Simulation summary

Cu2 Ge5 P8 Zn1 [#81] | r2SCAN+rVV10 | formation energy per atom: -0.2 eV atom⁻¹
In2TeO6 [P42/mnm] | DFT-HSE06 | formation energy per atom: -1.4 eV atom⁻¹
Cd2 Hg3 P12 Zn1 [#20] | r2SCAN+rVV10 | formation energy per atom: -0.1 eV atom⁻¹
Mg1 O11 Ta4 [#5] | DFT-r2SCAN | formation energy per atom: -3.1 eV atom⁻¹
S1 Ta1 [#62], nonmagnetic calculation | vdW-DF3-opt2 | formation energy per atom: -0.8 eV atom⁻¹
VMo [Fd-3m] | DFT-r2SCAN | formation energy per atom: -0.1 eV atom⁻¹
Be1 Ni1 Si2 Y2 [#25] | DFT-r2SCAN | formation energy per atom: -0.8 eV atom⁻¹
Zr2ON2 [Ibca] | DFT-r2SCAN | formation energy per atom: -2.4 eV atom⁻¹
Lu2 Pd1 Si3 [#20] | DFT-r2SCAN | formation energy per atom: -0.9 eV atom⁻¹
wolframite InTaO₄ | DFT-r2SCAN | formation energy per atom: -2.6 eV atom⁻¹
TaVP4 [Cm] | DFT-r2SCAN | formation energy per atom: -0.7 eV atom⁻¹
O14 W5 [#65] | DFT-r2SCAN | formation energy per atom: -2.3 eV atom⁻¹